Computed values

| Compound | Space group | Case | Theory | Remark | Result |
|---|---|---|---|---|---|
| an extra La atom in amorphous silicon oxycarbide with 9% C and no H | - | charge +3, mean over cells' lowest sites | r²SCAN | this method missed its lab check; the glass is a bond-switching model | shortest interatomic distance from La 2.20 Å |
| (010) 180° domain wall in orthorhombic Pca21 HfO2 | - | with the tetragonal pattern reversed and the polar layers in register, which is locally Pbca, strained across the polar axis by 0% along a and -3% along b | HSE06 on r2SCAN+rVV10 geometries | not checked against measurements | wall energy -54.3 mJ/m²; coherent wall-motion barrier per step with O passing through the cation plane 222.7 mJ/m² |
| substitutional Mg on Co sites at the Σ11 (113)[1-10] STGB in fluorite CoSi2 | - | segregant areal density 1.07 nm^-2 | r2SCAN + Landauer transport | this method missed its lab check on pure metals' clean boundaries; may not be converged | solute-induced increase in specific grain boundary resistance -0.050 fΩ m²; AR 1.94 fΩ m²; mean reflection coefficient for electrons 60.8 %; area-normalised Landauer conductance, G/A 0.3140 ×10¹⁵ S/m² |
| (211) twin boundary of C11b-structured WSi2 | - | - | PBEsol + Landauer transport | the same calculation in r2SCAN missed its lab check on pure metals' clean boundaries; sensitive to the cell, as the crystal has few channels | AR 11.6 fΩ m²; mean reflection coefficient for electrons 62.6 %; area-normalised Landauer conductance, G/A 0.05400 ×10¹⁵ S/m² |
| neutral Ta atom interacting with a neutral Tl atom in vacuum | - | head-on approach along the lowest potential curve found, at the stated c.m. energy | scalar-relativistic PBE0 | not checked against measurements; lacks spin-orbit coupling, which matters here | r_min at 1 eV 2.198 Å; r_min at 3 eV 2.069 Å; r_min at 10 eV 1.838 Å; r_min at 30 eV 1.573 Å; r_min at 100 eV 1.276 Å |
| nickel disilicide | Fm-3m, cubic | chromium substituting for nickel | r²SCAN | not checked against measurements | principal value of the isotropic elastic dipole tensor, P (positive = expansive) -2.5 eV |
| amorphous In-Ga-Zn oxide (In:Ga:Zn = 1:2:1) | - | O atom (bonded to 1 In and 2 Zn at 1.89 to 1.98 Å), defect-free, quenched sample 2 | r2SCAN with semicore states | such values missed their lab check; a learned potential made the glass | C_Q(¹⁷O) 5.34 MHz |
| CuAu-I ordered InGaAs2 | P-4m2 | interstitial Al, an ordered alloy, in the lowest form on its migration path | r²SCAN | not checked against measurements | lowest principal value of the elastic dipole tensor for q = +3, EF = E_VBM (positive = expansive) 7.0 eV; intermediate principal value of the elastic dipole tensor (positive = expansive) for charge state +3, Fermi level at the VBM 13.5 eV; maximum eigenvalue of the elastic dipole tensor Pij for q = +3 and EF = E_VBM (positive = expansive) 13.5 eV |
| gas-phase reaction Al(Me-amd)Cl2 → Al(Me-amd)Cl + Cl | - | Me-amd: N,N'-dimethylacetamidinate | ωB97M(2)//PBE0-D3(BJ) | not checked against measurements | ΔrH(298 K) 519.2 kJ mol⁻¹ |
| reaction Co(tmeda)Cl* → CoCl* + tmeda* on Al/Co-terminated CoAl(110) | - | tmeda: tetramethylethylenediamine | r2SCAN+rVV10//rev-vdW-DF2 | this method puts whole depositions too far uphill; the energy of spin polarization is rev-vdW-DF2's; the program warned about an electronic state; the slab's lower magnetic state isn't used | ΔEr (each adsorbed species calculated separately) 0.60 eV |
| interstitial H atom in the vicinity of the a-ZrO2/a-SiO2 interface | - | site in a-ZrO2 at 4.6 Å from interface no. 1, bound to 1 O in the +1 state and to 3 Zr in the -1 state | r²SCAN | one site in one model; the glass itself may hold the carrier; its depth differs with its charge; the same calculation in HSE06 missed its lab check | (+1/-1) charge transition level above the a-ZrO2 VBM 3.18 eV |
| amorphous oxide with a metal composition of In:Ga:Zn = 3:1:2 | - | O atom (bonded to 2 In and 2 Zn; 2.89 Å from the defect) at interstitial H (charge -1; as H on metal; nearest metals Zn at 1.6 Å, In at 2.1 Å, Zn at 2.6 Å, Zn at 2.7 Å and Zn at 3.1 Å) | r²SCAN | not checked against measurements; a learned potential made the glass; usually not the lowest form at this charge; without the cell's charged background, about 0.2 eV higher per unit of positive charge; with the core hole its sign may differ | initial-state chemical shift of the O 1s binding energy from its mean in the defect-free film -0.21 eV; initial-state contribution to the O 1s binding energy shift, referenced to the same atom with no defect present 0.10 eV |
| gaseous In(MeCp) | - | name: (methylcyclopentadienyl)indium | ωB97X-D3(BJ) | - | zero-point vibrational energy 3.028 eV |
| third intermediate in the aqueous cleavage of the Si-Ge bond of SiH(GeH3)(OH)-GeH3 (a cluster model of SiGe) by HF2⁻ | - | 3 further explicit waters, etchant at 1 mol/L, associative path; at this point: with the bond broken and a new group on the center | ωB97M-V/SMD//B3LYP-D4 | - | net atomic charge of the silicon centre from intrinsic atomic orbitals 1.36 e; IAO charge on the leaving Ge -0.39 e |
| oxygen interstitial (O_i) in a-In-Ga-Zn-O with In:Ga:Zn = 5:1:3 | - | at a site where it rests at charge 0 as a peroxide ion, with O bonded to Ga at 1.92 Å, In at 2.46 Å, In at 2.61 Å, and O bonded to Zn at 2.11 Å, In at 2.15 Å | HSE06 (relaxed in HSE06) | a learned potential made the glass; not checked against measurements, and a related check on crystals missed; the RPA puts such levels lower in energy; one site in one model | charge-state transition level (0/2-) under the CBM 0.79 eV |
| gas-phase reaction CH3F → CH3 + F | - | - | a collision-limit estimate on CCSD(T)//PBE0-D3(BJ) with Lindemann falloff | not checked against measurements | log10 of the upper-bound first-order rate constant (s⁻¹) at 300 °C under 100 Pa of N2 -27.9 |